First-principles data

When rutile-type PdF2 (P42/mnm) is calculated with DFT (PBEsol) (remark: doubtful), the average nearest-neighbor distance ⟨dNN⟩ is 2.083 Å.